| formula | system | theory | remark | result |
|---|---|---|---|---|
| amorphous InGaZnO4 of low density (4.75 g/cm³) | Zn atom (bonded to 4 O; 3.17 Å from the defect) at an O vacancy holding one H (charge +1; as H on metal; the missing O was bonded to 3 In; nearest metals In at 1.9 Å, In at 2.1 Å, In at 2.1 Å, Zn at 3.2 Å and Zn at 3.4 Å) | HSE06 on r2SCAN geometries | such values missed their lab check; a learned potential made the glass | C_Q(⁶⁷Zn) 28.0 MHz |
| In-Zn-O in the amorphous phase (In:Zn at. ratio 5:1) | Zn atom (bonded to 5 O; 3.68 Å from the defect) at an O vacancy (charge 0; the missing O was bonded to 4 In; nearest metals In at 1.8 Å, In at 2.0 Å, In at 2.8 Å, In at 2.8 Å and In at 3.7 Å) | HSE06 on r2SCAN geometries | such values missed their lab check; a learned potential made the glass; the structure isn't a minimum in HSE06; it may ionize in a larger cell; includes a lasting rearrangement of the glass | C_Q(⁶⁷Zn) -28.2 MHz |
| amorphous In-Ga-Zn-O (In:Ga:Zn = 1:1:2) | Zn atom (bonded to 4 O and 1 H; to 4 O without the defect; 1.95 Å from the defect) at an O vacancy holding one H (charge -1; as H on metal; the missing O was bonded to 2 Ga and 1 Zn; nearest metals Ga at 1.6 Å, Zn at 2.0 Å, In at 3.0 Å, Zn at 3.2 Å and Zn at 3.4 Å) | r²SCAN | such values missed their lab check; a learned potential made the glass; it may ionize in a larger cell; metals trap two of the electrons, and in HSE06 such forms are almost never as stable as charge +1; includes a lasting rearrangement of the glass | C_Q(⁶⁷Zn) -20.0 MHz; ηQ 0.59 |
| amorphous In-Ga-Zn-O (In:Ga:Zn = 2:1:3) | Zn atom (bonded to 4 O at 1.94 to 2.02 Å), sample 1, generated by quenching, no defect introduced | HSE06 on r2SCAN geometries | such values missed their lab check; a learned potential made the glass; the sign means little, as η is near 1 | C_Q(⁶⁷Zn) -13.8 MHz |
| Ga-Zn-O in the amorphous phase (Ga:Zn at. ratio 1:2) | Zn atom (bonded to 4 O; 2.79 Å from the defect) at interstitial H (charge -1; as H on metal; nearest metals Zn at 1.6 Å, Zn at 1.6 Å, Zn at 2.6 Å, Zn at 2.8 Å and Zn at 3.5 Å) | r²SCAN | such values missed their lab check; a learned potential made the glass; usually not the lowest form at this charge; includes a lasting rearrangement of the glass | C_Q(⁶⁷Zn) 28.2 MHz; ηQ 0.31 |
| amorphous In-Ga-Zn-O (In:Ga:Zn = 1:3:2) | Zn atom (bonded to 5 O; 2.85 Å from the defect) at interstitial H (charge -1; as H on metal; nearest metals Zn at 1.8 Å, In at 1.8 Å, Ga at 2.6 Å, Zn at 2.9 Å and Zn at 3.0 Å) | LAK on r2SCAN geometries | such values missed their lab check; a learned potential made the glass; usually not the lowest form at this charge | C_Q(⁶⁷Zn) -21.2 MHz |
| Ga-Zn-O in the amorphous phase (Ga:Zn at. ratio 1:5) | Zn atom (bonded to 4 O; 3.60 Å from the defect) at an O vacancy holding one H (charge -1; as H on metal; the missing O was bonded to 2 Ga and 1 Zn; nearest metals Ga at 1.7 Å, Zn at 1.8 Å, Ga at 2.5 Å, Zn at 3.1 Å and Zn at 3.3 Å) | LAK on r2SCAN geometries | such values missed their lab check; a learned potential made the glass; metals trap two of the electrons, and in HSE06 such forms are almost never as stable as charge +1 | C_Q(⁶⁷Zn) -20.9 MHz |
| amorphous In-Ga-Zn-O (In:Ga:Zn = 2:1:1) | Zn atom (bonded to 4 O at 1.92 to 2.03 Å), sample 5, generated by quenching, no defect introduced | r²SCAN | such values missed their lab check; a learned potential made the glass | C_Q(⁶⁷Zn) -10.3 MHz; ηQ 0.70 |
| amorphous In-Ga-Zn-O (In:Ga:Zn = 3:1:2) | Zn atom (bonded to 5 O; 3.67 Å from the defect) at an O vacancy holding one H (charge +1; as H on metal; the missing O was bonded to 2 In and 1 Ga; nearest metals In at 2.0 Å, In at 2.4 Å, Ga at 2.4 Å, Ga at 3.2 Å and Zn at 3.5 Å) | LAK on r2SCAN geometries | such values missed their lab check; a learned potential made the glass | C_Q(⁶⁷Zn) 29.0 MHz |
| In-Zn-O in the amorphous phase (In:Zn at. ratio 1:2) | Zn atom (bonded to 4 O; 2.98 Å from the defect) (the lower in coupling of 2 such) at an O vacancy (charge 0; the missing O was bonded to 2 In and 2 Zn; nearest metals In at 1.5 Å, Zn at 1.9 Å, In at 2.6 Å, Zn at 3.0 Å and Zn at 3.0 Å) | LAK on r2SCAN geometries | such values missed their lab check; a learned potential made the glass | C_Q(⁶⁷Zn) 17.3 MHz |
| amorphous In-Ga-Zn-O (In:Ga:Zn = 5:1:3) | Zn atom (bonded to 4 O; 3.10 Å from the defect) at interstitial H (charge -1; as a hydroxyl; nearest metals Zn at 2.4 Å, In at 2.5 Å, In at 2.6 Å, In at 2.9 Å and In at 3.1 Å) | HSE06 on r2SCAN geometries | such values missed their lab check; a learned potential made the glass; it may ionize in a larger cell; metals trap two of the electrons, and in HSE06 such forms are almost never as stable as charge +1; includes a lasting rearrangement of the glass | C_Q(⁶⁷Zn) -22.3 MHz |
| Ga-Zn-O in the amorphous phase (Ga:Zn at. ratio 1:1) | Zn atom (bonded to 4 O at 1.91 to 2.02 Å), sample 2, generated by quenching, no defect introduced | r²SCAN | such values missed their lab check; a learned potential made the glass | C_Q(⁶⁷Zn) 20.7 MHz; ηQ 0.49 |